EAM (force field) predicts that L10-ordered AuFe has a bulk modulus B of 158 GPa. DFT (PBEsol) predicts that orthorhombic scandium gallium aluminum nitride ScGa3Al2N6 [C222] has a θ_D from elastic constants of 622.4 K. MS1 predicts that monoclinic C3Ge4HfSi6 [Cm] has a D(E) averaged from about 0.4 eV below to about 0.4 eV above E_F of 0.206 states/eV per atom. DFT (PBEsol) predicts that tetragonal platinum palladium antimonide PtPdSb4 [P4/mmm] has a D(E) averaged from about 0.2 eV below to about 0.2 eV above E_F of 0.303 states/eV per atom. DFT (r2SCAN) predicts that trigonal ordered CsLaTe0.5Se1.5 [P3m1] (+2% (11-20) biaxial strain) has a volume per atom of 39.1 Å³ per atom. DFT (PBEsol) predicts that monoclinic zirconium molybdenum tungsten oxide ZrMoWO8 [Cm] (uniaxial strain ∥ [010]: -1.5%) has a unit cell dimension a of 9.764 Å, a b of 5.929 Å, a unit-cell edge length c of 6.431 Å, a ρ of 4.520 g/cm^3, a ⟨d_NN⟩ of 1.809 Å and a shortest bond length from O to its first coordination sphere of 1.760 Å. DFT (PBEsol) gives trigonal La-Au-Cd-Ga compound LaAu2CdGa2 [P-3m1] (uniaxial strain ∥ [0001]: +3%) (remark: doubtful) an energy relative to the unstrained structure of 3.452 meV/atom. DFT (r2SCAN) gives rhombohedral indium silicide In2Si5 [R-3m] a volume per atom of 19.4 Å³ per atom. DFT (PBEsol) gives orthorhombic Zr-Pt compound Zr3Pt [Cmcm] a D(E) averaged from about 0.2 eV below to about 0.2 eV above E_F of 0.987 states/eV per atom, a G_Hill of 36.10 GPa, an isotropic Young's modulus in the Voigt–Reuss–Hill (VRH) scheme of 98.41 GPa, a Hill-averaged Poisson ratio of 0.363, a polycrystalline longitudinal sound velocity of 4.207 km s⁻¹ and a v_t (polycrystal) of 1.952 km s⁻¹. DFT (r2SCAN) gives AgCu2Al [Pm] (+1.2% uniaxial strain along [010]) (remark: doubtful) an energy relative to the unstrained structure of 0.374 meV/atom. MS2 gives hexagonal B4C4La [P-6m2] (+2.4% (0001) biaxial strain) a D(E) averaged from about 0.2 eV below to about 0.2 eV above E_F of 0.397 states/eV per atom, an energy relative to the unstrained structure of 21.49 meV/atom and a direction-averaged in-plane stress σ_ip (positive for tension) of 12.00 GPa. TM gives orthorhombic ordered In0.2Ga0.4Al0.4P [C222] (remark: doubtful: it includes the strain energy of another functional's geometry) an E_form of -0.38 eV atom⁻¹. DFT (r2SCAN) gives hexagonal palladium selenide PdSe [P63/mmc] a bulk modulus B of 122 GPa. DFT (PBEsol) gives cubic Sr-Pd compound SrPd5 [F-43m] a D(E) averaged from about 0.2 eV below to about 0.2 eV above E_F of 0.740 states/eV per atom. MACE-MPA-0 (machine-learned potential) gives tetragonal zirconium nickel germanide ZrNiGe [P4/nmm] a bulk modulus B of 147 GPa. PET-OMat-S (machine-learned potential) gives monoclinic Pd-Co-Pt-Ni compound Pd3CoPtNi5 [Pm] a lowest optical phonon frequency at Γ (imaginary shown as negative) of 74.72 1/cm.